Computed values

Zn3WN4 (I-42m) / HLE17 / effective mass of electrons: 0.69 m_0